Crystal  System  Functional  Bond length from Sn to ammonia [Å]  Shortest bond length from Sn to water [Å]  Longest bond length from Sn to water [Å]
[Sn(NH₃)(H₂O)₄]2+ in water  roughly square pyramidal, singlet  B3LYP-D4/C-PCM with no outer waters  2.301  2.450  2.607